| compound | space group | case | functional | remark | result |
|---|---|---|---|---|---|
| individual Ag atom on a free-standing 1H-WS₂ monolayer in which O occupies one S site of the upper S plane | - | - | r2SCAN+rVV10 | this method missed its lab check | binding energy (at its deepest site, against the free atom, positive if bound) 0.75 eV; energy relative to the free atom (at the transition state for passing through) 6.36 eV; energy relative to bulk Ag (at its deepest site) 2.42 eV; energy relative to bulk Ag (at the transition state for passing through) 9.53 eV; energy relative to an adatom on the pristine sheet (at its deepest site) -0.04 eV; energy relative to an adatom on the pristine sheet (at the transition state for passing through) 7.07 eV |
| isolated Bi atom on defective free-standing ML 1T-HfSe₂ (one V_Se, upper Se sublayer) | - | - | HSE06+rVV10 on r2SCAN+rVV10 geometries | the same calculation in r2SCAN+rVV10 missed its lab check; may not be converged | binding energy (at its deepest site, against the free atom, positive if bound) 3.27 eV; energy relative to the free atom (at the transition state for passing through) 0.99 eV; energy relative to an adatom on the pristine sheet (at its deepest site) -2.95 eV; energy relative to an adatom on the pristine sheet (at the transition state for passing through) 1.31 eV |
| single Sn atom on freestanding 1T-HfS₂ monolayer with two S vacancies at nearest sites on opposite faces | - | - | RPBE on r2SCAN+rVV10 geometries | the same calculation in r2SCAN+rVV10 missed its lab check; may not be converged | binding energy (at its deepest site, against the free atom, positive if bound) 2.34 eV; energy relative to the free atom (at the transition state for passing through) -1.20 eV; energy relative to an adatom on the pristine sheet (at its deepest site) -0.74 eV; energy relative to an adatom on the pristine sheet (at the transition state for passing through) 0.40 eV |
| Cu (copper) | #225 | In-Pt complex formed by replacing two Cu atoms with one In and one Pt, 108-site cell, d_pair = 2.66 Å, site-to-site distance 2.53 Å, 4 host neighbors in common | RPBE on rescaled r2SCAN geometries | the same calculation in r2SCAN missed its lab check on indium's pairs in Cu and Ag | binding energy (positive if they attract) 0.057 eV |
| Al (aluminum) | #225 | pair of substitutional silicon (replacing aluminum) and interstitial hydrogen atoms, separated by 2.25 Å, 4 host atoms adjacent to both, 5 Al around H, 108-site supercell | RPBE on rescaled r2SCAN geometries | not checked against measurements; takes r2SCAN's k-mesh correction, which is too large for this functional | binding energy (positive if they attract) -0.161 eV |
| Bi adatom on a free-standing 1H-MoS₂ monolayer with two neighbouring V_S2 column vacancies, top and bottom S missing in each | - | - | HSE06+rVV10 on r2SCAN+rVV10 geometries | the same calculation in r2SCAN+rVV10 missed its lab check | binding energy (at its deepest site, against the free atom, positive if bound) 3.58 eV; energy relative to the free atom (at the transition state for passing through) -0.74 eV; energy relative to an adatom on the pristine sheet (at its deepest site) -3.21 eV; energy relative to an adatom on the pristine sheet (at the transition state for passing through) -0.37 eV |
| one Cr atom on free-standing monolayer 1H-MoTe2 with O in place of one Te of the upper face | - | - | RPBE on r2SCAN+rVV10 geometries | the same calculation in r2SCAN+rVV10 missed its lab check | binding energy (at its deepest site, against the free atom, positive if bound) 1.30 eV; energy relative to the free atom (at the transition state for passing through) 0.18 eV; energy relative to an adatom on the pristine sheet (at its deepest site) -0.64 eV; energy relative to an adatom on the pristine sheet (at the transition state for passing through) 0.84 eV |
| one Mn atom on free-standing monolayer 1T-HfSe2 with two Se vacancies, one in each face and as close as they can be | - | - | rev-vdW-DF2 on r2SCAN+rVV10 geometries | the same calculation in r2SCAN+rVV10 missed its lab check; the empty opening is metastable | binding energy (at its deepest site, against the free atom, positive if bound) 2.87 eV; energy relative to an adatom on the pristine sheet (at its deepest site) -0.57 eV |
| single Y atom on suspended 1H-MoS₂ monolayer with three S-column vacancies surrounding a single ring | - | - | RPBE on r2SCAN+rVV10 geometries | the same calculation in r2SCAN+rVV10 missed its lab check | binding energy (at its deepest site, against the free atom, positive if bound) 5.69 eV; energy relative to the free atom (at the transition state for passing through) -2.25 eV; energy relative to an adatom on the pristine sheet (at its deepest site) -3.90 eV; energy relative to an adatom on the pristine sheet (at the transition state for passing through) -0.46 eV |
| Ru | P63/mmc | H-H pair (interstitial H), 96-site supercell, 4.70 Å apart, sharing no host neighbours, each H beside 6 Ru | PBEsol on rescaled r2SCAN geometries | not checked against measurements | binding energy (positive if they attract) -0.005 eV |
| Mo (molybdenum) | #229 | pair of substitutional aluminum (replacing molybdenum) and interstitial oxygen atoms, supercell: 108 sites, separation: 1.77 Å, shared host neighbors: none, Mo neighbors of O: 5 | r2SCAN | not checked against measurements; the interaction reaches far, so further shells and periodic images may matter | binding energy (positive if they attract) 1.092 eV |
| single K atom on free-standing monolayer 1H-WSe₂ with a single W vacancy | - | - | rev-vdW-DF2 on r2SCAN+rVV10 geometries | the same calculation in r2SCAN+rVV10 missed its lab check | binding energy (at its deepest site, against the free atom, positive if bound) 2.55 eV; energy relative to the free atom (at the transition state for passing through) 0.13 eV; energy relative to an adatom on the pristine sheet (at its deepest site) -1.65 eV; energy relative to an adatom on the pristine sheet (at the transition state for passing through) 1.02 eV |